Computed values

Q: What does DFT (r2SCAN) give for a free-standing 0.59 nm thick (101) film of MoSi2 (space group I4/mmm) (6 atomic layers, both faces Si-terminated and cut 0.99 Å above the next Mo layer) (remark: this method missed its lab check on elements' work functions)?
A: The Φ is 5.01 eV.

Task: estimate the r2SCAN+rVV10 result for pseudomorphic Al/Pt(111) (coverage of 1 monolayer) (remark: the slab's magnetism may be an artefact).
Answer: surface work function 4.69 eV, nearest-neighbor distance from the first layer to substrate Pt 2.60 Å, QTAIM (Bader) charge per atom of the first layer 1.01 e and absolute value of the Hirshfeld-projected spin moment per atom, top layer 0.00 Bohr magnetons

Q: What does rev-vdW-DF2 give for NH2-covered Rh(211) (in-plane cell area 1.07 nm²)?
A: The electron work function at a surface coverage of 7.5 nm⁻² is 2.73 eV, the Bader net charge per adsorbed species (mean) at 7.5/nm² is -0.30 e, the electron work function at a surface coverage of 9.4 nm⁻² is 2.49 eV, the Bader net charge per adsorbed species (mean) at 9.4/nm² is -0.31 e, the electron work function at a surface coverage of 11.2 nm⁻² is 2.35 eV and the Bader net charge per adsorbed species (mean) at 11.2/nm² is -0.32 e.

Task: estimate the rev-vdW-DF2 result for an adlayer of MoCp on Mo(110) (in-plane cell area 1.12 nm²) (remark: lies above a mixture of thinner and denser layers in rev-vdW-DF2).
Answer: electron work function at a surface coverage of 1.8 nm⁻² 3.90 eV and Bader net charge per adsorbed species (mean) at 1.8/nm² -0.36 e

Q: What does rev-vdW-DF2 give for an adlayer of acac on Sc/Si-terminated ScSi(010) (axes c < a < b) (1.6 nm² cell, acac: acetylacetonate) (remark: the program warned about an electronic state)?
A: The electron work function at a surface coverage of 3.8 nm⁻² is 2.81 eV and the Bader net charge per adsorbed species (mean) at 3.8/nm² is -0.81 e.

Task: estimate the PBEsol on rescaled r2SCAN geometries result for a free-standing 1.84 nm thick (110) film of CuAl2 (space group I4/mcm) (17 atomic layers, both faces Al-terminated and cut 1.35 Å above the next Al layer, with 4.9 N atoms/nm² adsorbed in an ordered layer on the top face) (remark: this method missed its lab check on elements' work functions).
Answer: average work function of the top and bottom surfaces 4.48 eV

Task: estimate the r2SCAN+rVV10 result for pseudomorphic Re/Ag(110) (2 ML thick).
Answer: surface work function 4.89 eV, nearest-neighbor distance from the first layer to substrate Ag 2.98 Å, QTAIM (Bader) charge per atom of the first layer 0.02 e, absolute value of the Hirshfeld-projected spin moment per atom, top layer 0.57 Bohr magnetons and d-band center of the top layer relative to the Fermi level -0.74 eV

Task: estimate the rev-vdW-DF2 result for a layer of adsorbed SiF on the Si-terminated IrSi(011) slab (axes labelled so that b < a < c) (in-plane cell area 1.57 nm²).
Answer: electron work function at a surface coverage of 10.2 nm⁻² 6.33 eV and Bader net charge per adsorbed species (mean) at 10.2/nm² 0.32 e